First-principles data

SevenNet-l3i5+D3(BJ) (machine-learned potential) predicts that Al2SeS (space group R3m) has a K0 of 27 GPa.